{"formula": "O_i in a-InGaZnO4 (quench rate 3 K/ps)", "case": "at a site where it rests at charge 0 as a peroxide ion, with O bonded to Ga at 2.06 Å, In at 2.37 Å, In at 2.44 Å, and O bonded to Ga at 1.86 Å, In at 2.44 Å", "xc": "DFT-r2SCAN", "remark": "a learned potential made the glass; not checked against measurements, and a related check on crystals missed; a single hole may be bound too weakly; one site in one model", "transition level ε(-1/-2) measured down from the CBM [eV]": 1.06, "transition level ε(-1/-2) measured from the VBM [eV]": 0.38}